First-principles data

DFT (r2SCAN) run on K3Ag3As2 (No. 166) finished: frequency of the highest optical mode at Γ in the computed cell = 236.9 cm⁻¹
GFN1-xTB (tight binding) run on ordered Sn0.1Si0.5Ge0.4 (No. 44) finished: frequency of the highest optical mode at Γ in the computed cell = 356.6 cm⁻¹
DFT (r2SCAN) run on Cs3RbTeHI (No. 107) finished: frequency of the highest optical mode at Γ in the computed cell = 632.3 cm⁻¹, formation energy referenced to the I4mm phases of Cs4TeHI and Rb4TeHI = 19.19 meV/atom
PET-MAD-S 1.6 (machine-learned potential) run on Sn3GeC2Pb2 (No. 160) finished: frequency of the highest optical mode at Γ in the computed cell = 714.5 cm⁻¹